Simulation summary

crystal & case & method & remark & E$_{th}$ (thermochemical, 0 K) [eV] \\
\hline
gas-phase dissociative electron attachment e⁻ + Sn(OEt) → Sn⁻ + OEt & - & ωB97M-V//ωB97X-D3(BJ) & not checked against measurements; a structure keeps a stray imaginary mode & 1.96 \\
electron-impact ion-pair formation from gas-phase MgF(OH) giving Mg(OH)⁺ and F⁻ & - & CCSD(T)//ωB97X-D3(BJ) & not checked against measurements & 10.14 \\
gas-phase ion-pair formation e⁻ + GeMe2 → GeMe⁺ + CH3⁻ + e⁻ & - & CCSD(T)//ωB97X-D3(BJ) & not checked against measurements; a structure keeps a stray imaginary mode & 9.69 \\
gas-phase dissociative electron attachment e⁻ + Ir(acac)(CO)2 → Ir(acac)(CO)⁻ + CO & acac: acetylacetonato & ωB97M-V//ωB97X-D3(BJ) & not checked against measurements & 1.25 \\
the gas-phase dissociative electron attachment e⁻ + PtOCl2 → PtOCl⁻ + Cl & - & CCSD(T)//ωB97X-D3(BJ) & not checked against measurements; a ground state's spin is unsure & -1.56 \\
gas-phase dissociative ionization e⁻ + InMeI2 → InI2 + CH3⁺ + 2 e⁻ & - & CCSD(T)//ωB97X-D3(BJ) & not checked against measurements & 12.33 \\
reaction RuI$_2$(CO)(g) + e⁻ → RuI(CO)⁻(g) + I(g) & - & ωB97M-V//ωB97X-D3(BJ) & not checked against measurements & -0.30 \\
gas-phase dissociative ionization e⁻ + SiF2(SMe) → SiF2 + SMe⁺ + 2 e⁻ & - & r2SCAN-D4//ωB97X-D3(BJ) & not checked against measurements & 10.99 \\
gas-phase dissociative electron attachment e⁻ + SnCl3(OSiMe3) → SnCl2(OSiMe3)⁻ + Cl & - & ωB97M-V//ωB97X-D3(BJ) & not checked against measurements & -0.32 \\
dissociative attachment (e + B(SiH$_3$) → SiH$_3$⁻ + B, gas phase) & - & CCSD(T)//ωB97X-D3(BJ) & not checked against measurements; a structure keeps a stray imaginary mode & 1.15 \\
gas-phase dissociative ionization e⁻ + YCl2(OiPr) → YCl(OiPr)⁺ + Cl + 2 e⁻ & - & ωB97M-V//ωB97X-D3(BJ) & not checked against measurements & 11.21 \\
reaction ReO$_3$F(g) + e⁻ → ReO$_2$F⁻(g) + O(g) & - & ωB97M-V//ωB97X-D3(BJ) & not checked against measurements & 3.41 \\
the gas-phase ion-pair formation e⁻ + NiI2 → NiI⁺ + I⁻ + e⁻ & - & B2GP-PLYP-D3(BJ)//ωB97X-D3(BJ) & not checked against measurements; a ground state's spin is unsure; an electronic state is unsure & 8.22 \\
gas-phase ion-pair formation e⁻ + CoMe(CO)4 → CoMe(CO)3⁻ + CO⁺ + e⁻ & - & r2SCAN-D4//ωB97X-D3(BJ) & not checked against measurements; the double hybrid and the other functionals disagree & 13.56 \\
the gas-phase dissociative electron attachment e⁻ + phenol → C6H5O (SMILES Oc1[c]cccc1) + H⁻ & - & r2SCAN-D4//ωB97X-D3(BJ) & not checked against measurements & 3.89 \\
reaction TaO$_2$F(g) + e⁻ → TaOF⁻(g) + O(g) & - & PBE0-D3(BJ)//ωB97X-D3(BJ) & not checked against measurements & 5.09 \\